According to rVV10, Pb₃TeSe₈ [R-3m] has a volume of 28.1 Å³ per atom. At the r²SCAN level, Ta₃HfC₄ [Cmmm] shows a volume of 11.4 Å³ per atom. According to r²SCAN, GaPd₅Y [P4/mmm] (lattice parameters set to YPd₅Si values) has a resistivity at 300 K of 9.5 μΩ cm. At the r²SCAN level, TiAg₂MgSe₄ [I-4] (+0.75% [110]/[001] shear strain) (remark: without LO-TO splitting) shows a top optical phonon of 322 cm⁻¹. According to GGA-PBEsol, Ti₂CAs [P6₃/mmc] (remark: without LO-TO splitting) has a top optical phonon of 603 cm⁻¹. At the GGA-PBEsol level, Sn₂NaAgF₆ [R3] shows a static permittivity of 12.2. At the HSE level, TaBiSrBaO₆ [Cm] shows an energy of formation of -2.56 eV per atom. According to rVV10, CoAsO4 [C2/m] (+1.2% biaxial strain in the (100) plane) has a volume of 10.9 Å³ per atom. At the r²SCAN level, Mo₂SrBaO₈ [Pm] (+1.6% (100) biaxial strain) shows a volume of 16.6 Å³ per atom. At the GGA-PBEsol level, In₂AlSe₂S₂ [C2/m] (remark: without LO-TO splitting) shows a top optical phonon of 272 cm⁻¹. According to r²SCAN, InCu₂Au [P4/mmm] has a resistivity times mean free path, ρλ (along c) of 8.303 10⁻¹⁶ Ω m². Experiment gives SrLi2SiS4 (I-42m) a band gap of 3.94 eV (tetragonal). At the HISS level, SrLi₂SiS₄ [I-42m] shows a calculated smallest direct gap of 4.241 eV. According to GGA-PBEsol, CuTi₄Sc [P4/mmm] has an energy of formation of -0.01 eV per atom. At the LDA level, CuAgCaSi₂ [I-4m2] shows a density of states within about 0.2 eV of the Fermi level of 0.271 states/eV per atom, a shear modulus (Hill average) of 51.63 GPa, a Young's modulus (Hill average) of 132.4 GPa, an elastic constant C11 of 169.4 GPa, an elastic constant C12 of 43.74 GPa and an elastic constant C13 of 77.08 GPa. At the MACE-MPA-0 (machine-learned potential) level, AlCdCuS₃ [Cm] (+1% (001) biaxial strain) shows a volume of 21.2 Å³ per atom. At the SevenNet-0 (machine-learned potential) level, LaNb2Ru3 [P4/mmm] (+0.8% biaxial strain in the (100) plane) shows a lowest optical phonon at the zone centre (negative if imaginary) of 41.43 cm⁻¹. At the r²SCAN+rVV10 level, AlCoSi [P4/nmm] shows a volume of 13.0 Å³ per atom. According to GGA-PBEsol, Rh2CdSn3 [Fmmm] has a volume of 20.9 Å³ per atom. According to r²SCAN+D3(BJ), HgB₂C₈N₈ [P-3m1] ((0001) in-plane biaxial strain of +3%, no out-of-plane cell relaxation) has an energy relative to the unstrained cell of 4.072 meV/atom and a mean in-plane stress, positive in tension of 1.278 GPa. According to LDA, CuRh2Pt [I-4m2] has a density of states within about 0.2 eV of the Fermi level of 0.973 states/eV per atom and a mean Fermi velocity of 2.987 10⁵ m/s. At the GGA-PBEsol level, Cu₂PtNb [P4/mmm] shows a density of states within about 0.2 eV of the Fermi level of 1.226 states/eV per atom, a mean Fermi velocity of 2.866 10⁵ m/s, a shear modulus (Hill average) of 24.10 GPa, a Young's modulus (Hill average) of 69.43 GPa, an elastic constant C11 of 249.2 GPa and an elastic constant C12 of 227.1 GPa. According to HISS, AgZr3 [I4/mmm] (on the lattice of MgZr3) has a calculated band gap of 0.00 eV. According to vdW-DF-cx, PbCaF₆ [R-3] (remark: doubtful) has a hole mass (harmonic mean over directions) of 8.780 m_e. According to r²SCANh, K3Al2GaSb3H3 [Cm] (remark: doubtful: it includes the strain energy of another functional's geometry) has an energy of mixing from KAlSbH and KGaSbH in the R3m structure of 1.144 meV/atom. According to PET-MAD-S 1.6 (machine-learned potential), InB₃As₂SbP [Pm] has an energy of formation of 0.22 eV per atom. At the SevenNet-0 (machine-learned potential) level, MoGaO₄F [P4/nmm] shows a lowest optical phonon at the zone centre (negative if imaginary) of -58.33 cm⁻¹. At the optB88-vdW level, ZnZr₂Si [P4/mmm] (remark: doubtful: it includes the strain energy of another functional's geometry) shows an energy of formation of -0.35 eV per atom. At the PET-OMat-S (machine-learned potential) level, WYN₃ [Pm] shows a bulk modulus of 115 GPa. At the r²SCAN level, Y2Ag2Ga [Cmmm] shows a lowest optical phonon at the zone centre (negative if imaginary) of 60.23 cm⁻¹. According to LDA, NaRb₅SOTe [P4mm] has a mean electron mass of 0.35 electron masses. According to GGA-PBEsol, La2SSeH2 [P-3m1] has a static permittivity of 14.7. According to HSE, V₂K₂Br₅Cl [Amm2] (lattice parameters set to Rb₂V₂Br₅Cl values) has a largest spin moment on one atom of 2.641 μB.